First-principles data

## tetragonal Ti₂SnH₃ (No. 139)
DFT-r2SCAN results
formation energy from the elements: -0.4 eV per atom